Computed values

amorphous In-Zn-O with In:Zn = 1:3, O atom (bonded to 2 In and 2 Zn; to 1 In and 2 Zn without the defect; 3.68 Å from the defect) at an O vacancy (charge +2; the missing O was bonded to 4 Zn; nearest metals Zn at 1.5 Å, Zn at 1.9 Å, Zn at 2.8 Å, Zn at 2.9 Å and Zn at 3.0 Å)
functional: r2SCAN
remark: such values missed their lab check; a learned potential made the glass; includes a lasting rearrangement of the glass
quadrupole coupling C_Q of ¹⁷O: -1.34 MHz
field-gradient asymmetry η: 0.89

amorphous Ga-Zn-O with Ga:Zn = 2:1, O atom (bonded to 1 Ga and 2 Zn; 3.57 Å from the defect) at interstitial H (charge -1; as a hydroxyl; nearest metals Ga at 2.5 Å, Ga at 2.7 Å, Ga at 3.1 Å, Ga at 3.3 Å and Ga at 3.3 Å)
functional: LAK on r2SCAN geometries
remark: such values missed their lab check; a learned potential made the glass; metals trap two of the electrons; includes a lasting rearrangement of the glass
quadrupole coupling C_Q of ¹⁷O: 4.94 MHz

amorphous In-Ga-Zn oxide (In:Ga:Zn = 5:1:6), O atom (bonded to 1 In and 2 Zn; 3.33 Å from the defect) at an O vacancy (charge +2; the missing O was bonded to 2 In and 2 Zn; nearest metals Zn at 2.2 Å, In at 2.2 Å, Zn at 2.6 Å, In at 2.6 Å and Ga at 3.3 Å)
functional: HSE06 on r2SCAN geometries
remark: such values missed their lab check; a learned potential made the glass
quadrupole coupling C_Q of ¹⁷O: 5.61 MHz

amorphous Ga-Zn-O with Ga:Zn = 1:2, O atom (bonded to 4 Zn at 1.92 to 1.99 Å), melt-quench model no. 7, without defects
functional: LAK on r2SCAN geometries
remark: such values missed their lab check; a learned potential made the glass
quadrupole coupling C_Q of ¹⁷O: 1.63 MHz

amorphous multicomponent oxide with In, Ga and Zn cations in a mole ratio of 1:1:2, O atom (bonded to 2 In and 2 Zn at 1.99 to 2.32 Å), melt-quench model no. 7, without defects
functional: LAK on r2SCAN geometries
remark: such values missed their lab check; a learned potential made the glass
quadrupole coupling C_Q of ¹⁷O: 1.61 MHz

amorphous In-Ga-O with In:Ga = 1:5, O atom (bonded to 1 In and 2 Ga at 1.85 to 2.14 Å), melt-quench model no. 3, without defects
functional: r2SCAN with semicore states
remark: such values missed their lab check; a learned potential made the glass
quadrupole coupling C_Q of ¹⁷O: 5.52 MHz

amorphous Ga-Zn-O with Ga:Zn = 5:1, O atom (bonded to 2 Ga and 1 Zn; 3.84 Å from the defect) at an O vacancy holding two H (charge +2; as one H on metal and a hydroxyl; the missing O was bonded to 3 Ga; nearest metals Ga at 1.8 Å, Ga at 2.0 Å, Ga at 2.2 Å, Ga at 3.1 Å and Zn at 3.6 Å)
functional: HSE06 on r2SCAN geometries
remark: such values missed their lab check; a learned potential made the glass
quadrupole coupling C_Q of ¹⁷O: 5.48 MHz

amorphous Ga-Zn-O with Ga:Zn = 1:1, O atom (bonded to 2 Ga and 1 Zn; 2.93 Å from the defect) at an O vacancy holding one H (charge +1; as H on metal; the missing O was bonded to 1 Ga and 3 Zn; nearest metals Zn at 1.7 Å, Zn at 2.0 Å, Ga at 2.1 Å, Zn at 2.9 Å and Ga at 3.4 Å)
functional: LAK on r2SCAN geometries
remark: such values missed their lab check; a learned potential made the glass
quadrupole coupling C_Q of ¹⁷O: 5.47 MHz